Computed values

c-In2O3, tungsten–aluminum defect pair (W_In–Al_In) by HSE06 (remark: shallow levels aren't counted) => lowest-energy charge state throughout the bandgap 3 e
CuAu-I ordered InGaAs2, sulfur–sulfur defect pair (S_As–S_As), long-range-ordered alloy by HSE06 (remark: shallow levels aren't counted) => lowest-energy charge state throughout the bandgap 2 e
zinc-blende GaAs, boron-for-gallium substitution by HSE06 (remark: shallow levels aren't counted) => lowest-energy charge state throughout the bandgap 0 e
zinc-blende InP, cadmium-for-indium substitution by HSE06 (remark: shallow levels aren't counted) => lowest-energy charge state throughout the bandgap -1 e
diamond-cubic Ge, sulfur–sulfur defect pair (S_Ge–S_Ge) by HSE06 (remark: shallow levels aren't counted) => lowest-energy charge state throughout the bandgap 2 e
anatase TiO2 (I4_1/amd), hydrogen–niobium defect pair (H_i–Nb_Ti) by HSE06 (remark: shallow levels aren't counted) => lowest-energy charge state throughout the bandgap 2 e
tetragonal GeO2, hydrogen–aluminum defect pair (H_i–Al_Ge) by HSE06 (remark: shallow levels aren't counted) => lowest-energy charge state throughout the bandgap 0 e
zinc-blende SiGe, tin–tin defect pair (Sn_Ge–Sn_Ge), long-range-ordered alloy by HSE06 (remark: Sn_Ge–Sn_Ge(0) can rearrange into a lower defect; shallow levels aren't counted) => lowest-energy charge state throughout the bandgap 0 e
diamond cubic Si (Fd-3m), hydrogen–aluminum defect pair (H_i–Al_Si) by HSE06 (remark: shallow levels aren't counted) => lowest-energy charge state throughout the bandgap 0 e
beta-Ga2O3, hafnium–germanium defect pair (Hf_Ga–Ge_Ga) by HSE06 (remark: shallow levels aren't counted) => lowest-energy charge state throughout the bandgap 2 e
indium gallium zinc oxide (InGaZnO4) (P2/m), hydrogen–magnesium defect pair (H_i–Mg_Zn), long-range-ordered alloy by HSE06 (remark: shallow levels aren't counted) => lowest-energy charge state throughout the bandgap 1 e
wurtzite ZnO, silicon-for-zinc substitution by HSE06 (remark: shallow levels aren't counted) => lowest-energy charge state throughout the bandgap 2 e